tetragonal NiK2Cl4 in I4/mmm | DFT (r2SCAN) | lattice constant a: 4.834 Å | lattice constant c: 15.38 Å | density: 2.575 g/cm³ | mean distance to the nearest neighbour: 2.614 Å | shortest distance between two atoms: 2.407 Å
triclinic In4Pd5Pt4 in P-1, Ga replacing In, 1 in 8 | DFT (r2SCAN) | lattice constant a: 4.088 Å | lattice constant b: 7.470 Å | lattice constant c: 7.485 Å | mean distance from the doped site to its 12 nearest neighbours: 2.834 Å | change in volume per atom: -1.033 %
SnZnRhIr, (110)-oriented film, about 9 Å thick | DFT-PBEsol | lattice constant a: 4.390 Å | lattice constant b: 6.208 Å | mean distance to the nearest neighbour: 2.625 Å | height between the outermost atoms: 7.006 Å
ScZrSnC in P63mc | DFT (r2SCAN) | lattice constant a: 3.374 Å | lattice constant c: 14.71 Å | density: 6.112 g/cm³ | mean distance to the nearest neighbour: 2.505 Å | shortest distance between two atoms: 2.296 Å
orthorhombic ordered AlAs0.5Sb0.5 in Pmm2, Sn replacing Sb (site 1 of 2), 1 in 12 | DFT (r2SCAN) | lattice constant a: 4.168 Å | lattice constant b: 12.66 Å | lattice constant c: 5.913 Å | mean distance from the doped site to its 4 nearest neighbours: 2.616 Å | change in volume per atom: -0.007 %
rhombohedral SnIn6Ag12 in R-3 | DFT (r2SCAN) | lattice constant a: 12.29 Å | lattice constant c: 8.937 Å
Pt2Si in I4/mmm, Zr substituting for Pt, 1 in 16 | DFT (r2SCAN) | lattice constant a: 4.063 Å | lattice constant c: 5.747 Å | mean distance from the doped site to its 10 nearest neighbours: 2.778 Å | change in volume per atom: 2.351 %
MnN in I4/m | DFT-PBEsol | lattice constant a: 7.432 Å | lattice constant c: 2.995 Å | density: 5.537 g/cm³ | mean distance to the nearest neighbour: 1.796 Å | shortest distance between two atoms: 1.796 Å
tetragonal Sn2Rh in I4/mcm, Hf replacing Rh, 1 in 8 | DFT-PBEsol | lattice constant a: 6.510 Å | lattice constant c: 5.645 Å | mean distance from the doped site to its 10 nearest neighbours: 2.887 Å | change in volume per atom: 2.953 %
monoclinic ordered Cs0.4Li0.6At in C2/m, Mn replacing Li (6-fold site), 1 in 9 | hybrid DFT (HSE06) | lattice constant a: 17.30 Å | lattice constant b: 4.901 Å | lattice constant c: 11.36 Å | mean distance from the doped site to its 6 nearest neighbours: 3.380 Å | change in volume per atom: 1.095 %
SnGe3C2 in P3m1 | DFT (r2SCAN) | lattice constant a: 3.611 Å | lattice constant c: 9.025 Å | density: 5.877 g/cm³ | mean distance to the nearest neighbour: 2.051 Å | shortest distance between two atoms: 1.976 Å
tetragonal ZnPd4Sr2P3 in P-4m2, Cu replacing Pd (site 1 of 3), 1 in 16 | DFT (r2SCAN) | lattice constant a: 4.276 Å | lattice constant c: 9.929 Å | mean distance from the doped site to its 4 nearest neighbours: 2.451 Å | change in volume per atom: -0.454 %
orthorhombic Ba5P4 in Cmce, La replacing Ba (14-fold site), 1 in 20 | DFT (r2SCAN) | lattice constant a: 16.51 Å | lattice constant b: 8.384 Å | lattice constant c: 8.466 Å | mean distance from the doped site to its 14 nearest neighbours: 3.659 Å | change in volume per atom: -1.052 %
CdZnSn2As4 in I-4 | DFT (r2SCAN) | lattice constant a: 5.993 Å | lattice constant c: 11.94 Å
tetragonal AgNiLaSi2 in P4/nmm | DFT (r2SCAN) | lattice constant a: 4.206 Å | lattice constant c: 10.04 Å
HfSnPt2S8 in Cm | r2SCAN+D3(BJ) | lattice constant a: 23.41 Å | lattice constant b: 3.592 Å | lattice constant c: 6.104 Å
SrSiO3 in Pm-3m | DFT (r2SCAN) | lattice constant a: 3.662 Å | density: 5.534 g/cm³ | mean distance to the nearest neighbour: 1.983 Å | mean distance from O to its 2 nearest neighbours: 1.831 Å [experiment: SrSiO3 (monoclinic, C2/c): density = 3.65 g/cm³]
cubic NpAs in Fm-3m, Ge replacing As, 1 in 16 | DFT-PBEsol | lattice constant a: 5.719 Å | mean distance from the doped site to its 6 nearest neighbours: 2.867 Å | change in volume per atom: -0.076 %
trirutile Bi2MgO6, Ni replacing Bi, 1 in 8 | DFT (r2SCAN) | lattice constant a: 4.797 Å | lattice constant c: 9.638 Å | mean distance from the doped site to its 6 nearest neighbours: 1.902 Å | change in volume per atom: -3.116 %
PbZnCa, (10-10)-oriented film, about 12 Å thick | DFT-PBEsol | lattice constant a: 4.705 Å | lattice constant b: 7.542 Å | mean distance to the nearest neighbour: 2.889 Å | height between the outermost atoms: 11.29 Å
orthorhombic AlPt2 in Pnma | DFT (r2SCAN) | lattice constant a: 5.416 Å | lattice constant b: 4.077 Å | lattice constant c: 7.929 Å
orthorhombic TaZrN3 in Pnma, Ge replacing Ta, 1 in 8 | DFT (r2SCAN) | lattice constant a: 5.775 Å | lattice constant b: 3.091 Å | lattice constant c: 11.98 Å | mean distance from the doped site to its 7 nearest neighbours: 2.200 Å | change in volume per atom: -0.277 %
Nb2CuC in P63/mmc, Mn substituting for Nb, 1 in 16 | DFT (r2SCAN) | lattice constant a: 3.119 Å | lattice constant c: 12.99 Å | mean distance from the doped site to its 3 nearest neighbours: 1.960 Å | change in volume per atom: -2.011 %
hexagonal ZnS, Na replacing Zn, 1 in 18 | DFT (r2SCAN) | lattice constant a: 3.825 Å | lattice constant c: 6.283 Å | mean distance from the doped site to its 4 nearest neighbours: 2.574 Å | change in volume per atom: 1.615 %